Calculated properties

1. Ag₂V₂TiS₆ (C2/m), (010) face, 9.9 Å slab: DFT-PBEsol computed energy gap 0.00 eV
2. Pt2Al3 (P-3m1), Co substituting for Al (6-fold site), 1 in 18: DFT-PBEsol substitution energy 2.40 eV
3. Ge₆TeSe₅ (Cm): PBEsol+SOC (remark: doubtful: it includes the strain energy of another functional's geometry) formation energy -0.22 eV/atom
4. Sr3CaY2O6 (Cm): DFT-HSE06 formation energy -2.80 eV/atom
5. Zr3Ni4Sb2As2 (Fmm2), neutral Sb vacancy, 33-atom cell, from the pure elements: PET-OMat-S (machine-learned potential) E_f 3.66 eV
6. GdAgIn (P-62m): PET-OMat-S (machine-learned potential) V/N 24.4 Å³ per atom
7. CaMgCu₂P₂ (P-3m1), (11-20) face, 5.9 Å slab: DFT-PBEsol ionization potential (IP) 3.96 eV
8. BaYCuNiO5 (P4mm), neutral Cu vacancy, 36-atom cell: DFT-r2SCAN average DOS within approximately ±0.4 eV of the Fermi level 0.242 states/eV per atom, spin polarisation of the electronic states near the Fermi level 53.98 %, total spin magnetic moment of the cell 2.985 Bohr magnetons, maximum site-projected spin moment 1.063 Bohr magnetons